We ran r2SCAN + T-matrix and Boltzmann transport on a Pd_Ga center in GaN (charge q = 0, 2S = 3, n_def = 1×10²⁰ cm⁻³, T = 300 K, BTE-RTA) (remark: this method missed its lab check; leaves out scattering by the defect's spin or reorientation) and found that its cut-off frequency below which phonon modes account for 50% of the lattice heat conduction is 2.1 THz and its mean free path below which phonons carry 50% of the heat is 730 nm.

We ran HSE06 on r2SCAN geometries on a Ga atom (bonded to 5 O; 3.22 Å from the defect) at an O vacancy (charge +2; the missing O was bonded to 3 Ga; nearest metals Ga at 1.7 Å, Ga at 2.4 Å, Ga at 2.7 Å, Ga at 2.9 Å and Ga at 3.2 Å) in amorphous gallium-zinc oxide (5:1 Ga:Zn) (remark: such values missed their lab check; a learned potential made the glass) and found that its ⁷¹Ga quadrupole coupling constant (C_Q) is 15.9 MHz.

When a bilayer of GaSe-type Ga2SSe (Se-Ga-Ga-S from the bottom) on PtSe2 in AbC AbbA stacking (stacking sequence read from the bottom up, capital letters denote anions, lattice-matched by strain) is calculated with optB86b-vdW (remark: not checked against measurements), the change in electrostatic potential from the bottom vacuum to the top vacuum is -50.3 mV, the wavenumber of the rigid-layer shear mode is 15.7 cm^-1 and the layer-breathing phonon frequency with the layers treated as rigid is 23.8 cm^-1.

When the reaction AsH3(g) → AsH2* + H* (dissociative adsorption; AsH2 goes to the Al adatom and H to the N rest atom) at an adatom and the nearest rest atom (bare Al and bare N) on clean AlN(0001̄)-(2×2) with Al adatoms (1.00 nm² surface cell) is calculated with r2SCAN+rVV10 (remark: this method missed its lab check on barriers; no saddle was found; the barrier from the intact adsorbed state is unknown), the energy barrier measured from the start of the path is 0.00 eV.

When Na on Mg's site next to Ti on Mg's site in MgO [Fm-3m] (charge -1, spin 1, about C2v symmetry, nucleus: O with 6 Mg at 2.08 to 2.13 Å, 4.72 Å from the atom with the most spin, mean of 4 alike) is calculated with PBEsol on HSE06 geometries, the a_iso(¹⁷O) is -0.93 MHz, the A_dip(¹⁷O) (A∥ = A_iso + 2A_dip) is -0.12 MHz, the ¹⁷O nuclear quadrupole coupling e²Qq/h is 0.22 MHz and the site spin magnetisation (Voronoi-cell integration) is 0.001 electrons.

We ran RPBE//r2SCAN+rVV10 on the reaction Hf(OCH3)2* + 2 F* → Hf vacancy + HfF2(OCH3)2(g) at a top Hf atom (originally bonded to 6 F; already out on the surface, 6.3 Å from its lattice site) on fluorinated (1̄11) surface of monoclinic HfO₂ with 18.3 F atoms per nm² (rebuilt surface geometry, in-plane cell area 1.31 nm²) (remark: not checked against measurements; includes a rearrangement of the surface; the surface has many rebuilt forms, and lower ones may exist; the surface is metastable, as it has a lower form) and found that its desorption energy of the volatile etch product is -0.33 eV.

We ran RPBE-D3//r2SCAN+rVV10 on XeF₂/m-HfO₂(001) (clean surface) (coverage 0.95 per nm², reacted: split into Xe (on Hf) and 2 × F (on Hf), 2 Xe-F bonds opened) (remark: not checked against measurements; the surface is metastable, as it has a lower form; other products may be lower) and found that its reactive adsorption energy E_ads vs. gas-phase adsorbate (more negative = stronger binding) is -3.45 eV.

When vacancy-mediated migration of Os in Si₂Zr [Cmcm, No. 63] (Zr-site substitution with a V_Zr partner, c < a < b setting) is calculated with r²SCAN (remark: not checked against measurements; an upper bound; activation energies built on it missed their lab check), the migration barrier within the (010) plane is 3.63 eV and the E_saddle,max (solute hops) − E_min (solute–vacancy pair) is 2.29 eV.

We ran r²SCAN on Sc impurity in N₅Ta₄ [I4/m, No. 87] (chemical potentials bounded by the elemental phases or spontaneous vacancy formation, competing compounds not considered) (remark: not checked against measurements; this route is in doubt) and found that its equilibrium Ea for interstitial diffusion from the ground-state site, Ta-rich is 5.49 eV and its equilibrium Ea for interstitial diffusion from the ground-state site, N-rich is 7.45 eV.

When a single Au adatom at a close-packed step of Nb(110) is calculated with GGA-PBEsol, the energy at the lower step edge relative to the terrace is -0.446 eV.

When the reaction CoO(tmeda)* → CoO* + tmeda* on Co(0001) (tmeda: tetramethylethylenediamine) is calculated with rev-vdW-DF2 (remark: this method puts whole depositions too far uphill), the reaction energy for separately adsorbed reactants and products is 0.99 eV.

We ran HSE06 on a vacant Ge site near the interface between a SiO₂ layer and the underlying Si₀.₇₅Ge₀.₂₅(110) held at the in-plane lattice constant of Si (6.5 Å deep in Si₀.₇₅Ge₀.₂₅ from interface 2, site coordinated by 1 Ge and 3 Si) (remark: one site in one model; includes a wider rearrangement of the stack; this method missed its lab check) and found that its effective correlation energy U (negative for negative-U behavior), charge state -1 is 0.28 eV.

When the elementary step SiH₂Cl₂* → SiHCl₂* + H* on the Co/Si-terminated CoSi(100) surface precovered by 2.6 acac nm⁻² (1.56 nm² cell, acac: acetylacetonate) is calculated with harmonic transition-state theory on optB88-vdW//rev-vdW-DF2 (remark: the same calculation in rev-vdW-DF2 missed its lab check on clean surfaces' barriers), the log10 of the reverse reaction rate per site in s⁻¹ at unit coverages and 300 °C is 3.4.

We ran optB88-vdW//rev-vdW-DF2 on the reaction Si3H8* → SiH3SiHSiH3* + H* on Si-terminated MnP-type RhSi(011) (axes b < a < c) precovered with 8.8 Cl per nm² (1.58 nm² cell) (remark: the same calculation in rev-vdW-DF2 missed its lab check on clean surfaces' barriers; the barrier may be far too high, as the path may not begin at the reactant's lowest pose; the layer rearranges into a higher form than its reference, and a lower one may exist; the barrier may be too low, as DFT didn't follow the whole path; the clean surface was searched harder than the layer) and found that its difference in gas-referenced transition-state energy between the covered and clean surfaces (covered − clean) is 0.31 eV.

We ran DD-PBE0 on HSE06 geometries on vanadium substituting for Zr in baddeleyite (O₂Zr) (charge -2, spin 3/2, about C1 symmetry, nucleus: Zr with 7 O at 2.03 to 2.28 Å, 3.14 Å from the atom with the most spin) and found that its site spin magnetisation (Voronoi-cell integration) is 0.006 electrons.

We ran B2GP-PLYP-D3(BJ)//ωB97X-D3(BJ) on the gas-phase dissociative electron attachment e⁻ + SbMe2(NHtBu) → SbMe(NHtBu) + CH3⁻ (remark: not checked against measurements) and found that its thermodynamic threshold energy at 0 K is 2.42 eV.